Crystal; Case; Theory; Remark; Result
bare θ-TaN(0001), ending in Ta; "surface Ta atom (bonded to H and 3 N, and to S of the adsorbate; level with the adsorbate-free surface's top heavy atom) beside reacted EtSH (split into C2H5 (on Ta), S (on Ta) and H (on Ta)), 1.12 nm⁻² coverage"; RPBE ΔSCF on r2SCAN+rVV10 geometries; "its lab check passed, but had no case like this; the surface is metastable, as it has a lower form; its calibration, in a metal, may not carry over; other products may be lower"; BE(Ta 4f7/2) relative to the Fermi edge with single-line experimental calibration 22.82 eV
pristine Ta(110); "surface Ta atom (bonded to 2 H and 10 Ta, and to 2 C of the adsorbate; 0.2 Å above the adsorbate-free surface's top heavy atom) beside reacted MgCp2 (split into C10H8Mg (on Ta) and 2 × H (on Ta)), 0.81 nm⁻² coverage"; r2SCAN ΔSCF on r2SCAN+rVV10 geometries; "its lab check passed, but had no case like this; other products may be lower"; "BE(Ta 4f7/2) relative to the Fermi edge with single-line experimental calibration 22.39 eV; ΔBE(Ta 4f7/2) vs. the substrate peak 0.83 eV; Ta 4f7/2 core-level shift excluding final-state screening, relative to the same line of the substrate 0.83 eV; final-state component of the Ta 4f7/2 CLS (referenced to the substrate line) 0.00 eV"